Calculations on LuRh3C (Pm-3m, no. 221) with HSE06 with spin–orbit coupling yield a undoped carriers of each sign (300 K) of 3.1e+20 per cm³, a undoped carriers of each sign (600 K) of 3.3e+20 per cm³ and a undoped carriers of each sign (900 K) of 3.9e+20 per cm³.

With HSE06 with spin–orbit coupling, we obtain for Ba2ScTaS6 (P2_1/c, no. 14) a undoped carriers of each sign (900 K) of 2.6e+16 per cm³.

Calculations on Zn3In2Te6 (R3, no. 146) with r²SCAN with spin–orbit coupling (remark: The undoped crystal's own electrons and holes change the coefficient by 10 μV/K or more up to 10¹⁸ per cm³ at 900 K, and the second set's often at heavier doping and lower temperature too. Those values hang on the gap, and on giving electrons and holes the same relaxation time. r2SCAN usually makes a gap too narrow. HSE06 gives these bands a gap of 1.25 eV) yield a undoped carriers of each sign (600 K) of 1.6e+15 per cm³ and a undoped carriers of each sign (900 K) of 9.4e+16 per cm³.

Calculations on Cu2SiSe2S (Cmc2_1, no. 36) with HSE06 with spin–orbit coupling yield a undoped carriers of each sign (900 K) of 1.3e+15 per cm³.

Calculations on Zr2TiNi4Sb4 (I-42m) with r²SCAN with spin–orbit coupling (remark: The undoped crystal's own electrons and holes change the coefficient by 10 μV/K or more up to 10¹⁸ per cm³ at 600 K and up to 10¹⁹ at 900 K, and the second set's often at heavier doping and lower temperature too. Those values, of which some even have their sign reversed, hang on the gap, and on giving electrons and holes the same relaxation time. HSE06 gives these bands a gap of 0.69 eV) yield a undoped carriers of each sign (300 K) of 3.3e+14 per cm³, a undoped carriers of each sign (600 K) of 4.3e+17 per cm³ and a undoped carriers of each sign (900 K) of 7.1e+18 per cm³.

Calculations on HgCd2Se2S (Cmc21) with r²SCAN with spin–orbit coupling (remark: The undoped crystal's own electrons and holes change the coefficient by 10 μV/K or more up to 10¹⁸ per cm³ at 600 K and up to 10¹⁹ at 900 K, and the second set's often at heavier doping and lower temperature too. Those values, of which some even have their sign reversed, hang on the gap, and on giving electrons and holes the same relaxation time. r2SCAN usually makes a gap too narrow. HSE06 gives these bands a gap of 1.11 eV) yield a undoped carriers of each sign (600 K) of 2.6e+16 per cm³ and a undoped carriers of each sign (900 K) of 4.2e+17 per cm³.

With r²SCAN with spin–orbit coupling, we obtain for CsAg3Se2 (C2/m, no. 12) (remark: The undoped crystal's own electrons and holes change the coefficient by 10 μV/K or more up to 10¹⁸ per cm³ at 600 K and up to 10¹⁹ at 900 K, and the second set's often at heavier doping and lower temperature too. Those values, of which some even have their sign reversed, hang on the gap, and on giving electrons and holes the same relaxation time. r2SCAN usually makes a gap too narrow. HSE06 gives these bands a gap of 0.94 eV) a undoped carriers of each sign (300 K) of 8.1e+14 per cm³, a undoped carriers of each sign (600 K) of 3.1e+17 per cm³ and a undoped carriers of each sign (900 K) of 3e+18 per cm³.

With r²SCAN with spin–orbit coupling, we obtain for Cu2ZnSiTeS3 (Cm, no. 8) (remark: The undoped crystal's own electrons and holes change the coefficient by 10 μV/K or more up to 10¹⁸ per cm³ at 900 K, and the second set's often at heavier doping and lower temperature too. Those values hang on the gap, and on giving electrons and holes the same relaxation time. r2SCAN usually makes a gap too narrow. HSE06 gives these bands a gap of 1.84 eV) a undoped carriers of each sign (600 K) of 7.7e+14 per cm³ and a undoped carriers of each sign (900 K) of 7.4e+16 per cm³.

Calculations on Ag2CdGeTe3Se (Cm) with HSE06 with spin–orbit coupling yield a undoped carriers of each sign (300 K) of 1.4e+14 per cm³, a undoped carriers of each sign (600 K) of 6.7e+16 per cm³ and a undoped carriers of each sign (900 K) of 8.9e+17 per cm³.

Calculations on Ag2InGaTe4 (I-42m, no. 121) with HSE06 with spin–orbit coupling yield a undoped carriers of each sign (300 K) of 3e+14 per cm³, a undoped carriers of each sign (600 K) of 8.7e+16 per cm³ and a undoped carriers of each sign (900 K) of 9.5e+17 per cm³.

Calculations on Te3Se4 (C2/m, no. 12) with HSE06 with spin–orbit coupling yield a undoped carriers of each sign (300 K) of 1e+21 per cm³, a undoped carriers of each sign (600 K) of 1e+21 per cm³ and a undoped carriers of each sign (900 K) of 1.1e+21 per cm³.

With r²SCAN with spin–orbit coupling, we obtain for Te2Se (R3m, no. 160) (remark: The undoped crystal's own electrons and holes change the coefficient by 10 μV/K or more up to 10¹⁹ per cm³ at 600 K and up to 10²⁰ at 900 K, and the second set's often at heavier doping and lower temperature too. Those values, of which some even have their sign reversed, hang on the gap, and on giving electrons and holes the same relaxation time. r2SCAN usually makes a gap too narrow. HSE06 gives these bands a gap of 0.41 eV) a undoped carriers of each sign (300 K) of 2.4e+16 per cm³, a undoped carriers of each sign (600 K) of 2.2e+18 per cm³ and a undoped carriers of each sign (900 K) of 1.6e+19 per cm³.

With r²SCAN with spin–orbit coupling, we obtain for half-Heusler HfIrBi (remark: The undoped crystal's own electrons and holes change the coefficient by 10 μV/K or more up to 10¹⁹ per cm³ at 300 K, up to 10²⁰ at 600 K and up to 10²⁰ at 900 K, and the second set's often at heavier doping and lower temperature too. Those values, of which some even have their sign reversed, hang on the gap, and on giving electrons and holes the same relaxation time. HSE06 gives these bands no gap) a undoped carriers of each sign (300 K) of 3.7e+18 per cm³, a undoped carriers of each sign (600 K) of 1.2e+19 per cm³ and a undoped carriers of each sign (900 K) of 2.7e+19 per cm³.

Calculations on CuRhS2 (R-3m) with r²SCAN with spin–orbit coupling (remark: The undoped crystal's own electrons and holes change the coefficient by 10 μV/K or more up to 10¹⁸ per cm³ at 600 K and up to 10¹⁹ at 900 K, and the second set's often at heavier doping and lower temperature too. Those values, of which some even have their sign reversed, hang on the gap, and on giving electrons and holes the same relaxation time. r2SCAN usually makes a gap too narrow. HSE06 gives these bands a gap of 1.65 eV) yield a undoped carriers of each sign (600 K) of 5.9e+16 per cm³ and a undoped carriers of each sign (900 K) of 1.8e+18 per cm³.

Calculations on EuGe2-type calcium disilicide (P-3m1, no. 164) with r²SCAN with spin–orbit coupling (remark: The undoped crystal's own electrons and holes change the coefficient by 10 μV/K or more up to 10²¹ per cm³ at 300 K, up to 10²¹ at 600 K and up to 10²¹ at 900 K, and the second set's often at heavier doping and lower temperature too. Those values, of which some even have their sign reversed, hang on the overlap, and on giving electrons and holes the same relaxation time. r2SCAN can close a real gap) yield a undoped carriers of each sign (300 K) of 1.2e+21 per cm³, a undoped carriers of each sign (600 K) of 1.2e+21 per cm³ and a undoped carriers of each sign (900 K) of 1.2e+21 per cm³.

With HSE06 with spin–orbit coupling, we obtain for Zr3Ni4Sb2As2 (I-42m, no. 121) a undoped carriers of each sign (600 K) of 4.6e+16 per cm³ and a undoped carriers of each sign (900 K) of 1.3e+18 per cm³.